DFT results

TaCo4Al5 (P4/mmm) by r2SCAN => plasma energy 3.34 eV, root mean square (RMS) electron velocity on the Fermi surface 4.16 ×10⁵ m/s, product of resistivity and mean free path 20.0 ×10⁻¹⁶ Ω m², lowest Drude plasma frequency 3.20 eV, maximum plasma energy ħω_p 3.41 eV, ρλ product along the best axis 19.3 ×10⁻¹⁶ Ω m²
sodium lithium gold selenide (Na2LiAuSe2) (Ibam) by r2SCAN => electron effective mass along a 0.41 m₀, electron mass parallel to the c-axis 0.56 m₀, electron effective mass along b 1.1 m₀
LaB2O4Cl (P-1) by r2SCAN => magnitude of C_Q(Cl) 6.94 MHz, highest ν_NQR(Cl) 3.67 MHz
MgZrZn6 intermetallic (Amm2) by r2SCAN => Zr 4d orbital occupancy per atom 4.1, occupied Zr 4d band center relative to the Fermi level -1.87 eV, Zn 3d orbital occupancy per atom 10, occupied Zn 3d band center relative to the Fermi level -7.60 eV